Simulation summary

PET-MAD-S 1.6 (machine-learned potential) gives CsIrS2 (R3m) a V/N of 22.6 Å³/atom.
r2SCAN predicts that In3GaSb2 (P-3m1) has a mean density of states in a window of roughly ±0.4 eV centred on EF of 0.352 states/eV per atom, a highest Gamma-point phonon wavenumber of the calculated cell of 115.0 1/cm and an alloy formation enthalpy from the P63/mmc parent compounds In₂Sb and Ga₂Sb of 11.30 meV atom⁻¹.
HSE06 predicts that rhombohedral HgMg₃Te₃Se (R3m, #160) has a calculated E_gap of 1.97 eV.
HSE12 gives tetragonal GaAl₂As₃ (I4̄m2, #119) (+1.2% biaxial strain parallel to (110)) a calculated E_gap of 2.21 eV.
TASK gives trigonal Sr₂MgS₃ (P3̄m1, #164) an electron effective mass m* of 0.44 m_0.
PBEsol predicts that hexagonal KBrF₂ (P6₃/mmc, #194) has an electron effective mass m* of 1.04 m_0.
PBEsol predicts that Ca5TeSe4 (Immm) (at 1.5 GPa) has a calculated E_gap of 1.49 eV.
Stillinger-Weber (force field) gives Cd2Zn3S3Se2 (Imm2) (+3% biaxial strain in the (010) plane) a strain energy Es of 16.41 meV atom⁻¹ and an average in-plane normal stress (+ tensile, − compressive) of 3.732 GPa.
HISS+SOC gives tetragonal Mg₂CuGaSe₄ (I4̄2m, #121) a calculated minimum direct energy gap of 2.621 eV.
r2SCAN gives Zr2VN (Immm) a λe-ph of 0.600 and an electron mean free path λ (300 K) of 2.411 nm.
DD-RSH-CAM gives monoclinic BaAgI₂Br (C2, #5) a calculated E_gap of 4.99 eV.
rev-vdW-DF2 predicts that Al2NP (R3m) has a K0 of 110 GPa.
PBEsol gives monoclinic Cu₃AuAg₈ (C2/m, #12) (remark: doubtful: the cell and its end members may not have kept one structure) an alloy formation enthalpy from the Immm parent compounds AuAg₂ and CuAg₂ of 18.44 meV atom⁻¹.
PBEsol+DMFT gives tetragonal AgMn₂InTe₄ (I4̄2m, #121) (+1.5% biaxial strain parallel to (001), zero out-of-plane strain) a largest long-lived d-shell local moment in the paramagnetic state of 4.830 Bohr magnetons and an instantaneous d-shell moment (maximum over sites) of 4.848 Bohr magnetons.
r2SCAN predicts that TiZrMo2Si2 (I4mm) has a mean density of states in a window of roughly ±0.2 eV centred on EF of 0.537 states/eV per atom.
SG4 predicts that BaAsF (Cmcm) (+2% biaxial strain in the (001) plane) has a calculated E_gap of 0.00 eV.